Calculated properties

free-standing HfO2 slab (parent phase: polar orthorhombic Pca21, orientation: (011), cation layers: 8), polar axis c, 1×2 cell, with 1 × (F⁻ added on the positive face and O replaced by F on the negative face) per 74 Å² cell
functional: r2SCAN+rVV10
remark: not checked against measurements; the k-mesh can miss a band edge
EA (bulk band edge, positive polar face): 2.28 eV
bulk-referenced electron affinity (negative polarization face): 2.66 eV